Simulation summary

Si, defect pair of a substitutional Bi impurity and a substitutional Zn impurity, charge 0, spin 1/2, about Cs symmetry, nucleus: Si with 4 Si at 2.36 Å, 3.75 Å from the atom with the most spin, mean of 2 alike by DD-PBE0 on HSE06 geometries (remark: probably depends on the cell's size; the isotropic part lacks core polarization) => ²⁹Si Fermi contact term -7.75 MHz, ²⁹Si dipolar hyperfine coupling T (A∥ = a_iso + 2T) -3.93 MHz
4H-SiC (P63mc), defect pair of a B-for-C substitution and a Cl-for-C substitution, 4H polytype, charge -1, spin 1/2, on the hexagonal site of C and the quasi-cubic site of C, about C1 symmetry, nucleus: Si with 4 C at 1.88 to 1.90 Å and 1 Si at 2.65 Å, 2.65 Å from the atom with the most spin by r2SCAN on HSE06 geometries (remark: rough, as it's sensitive to the k-mesh; the isotropic part lacks core polarization) => ²⁹Si Fermi contact term -25.7 MHz, ²⁹Si dipolar hyperfine coupling T (A∥ = a_iso + 2T) -0.99 MHz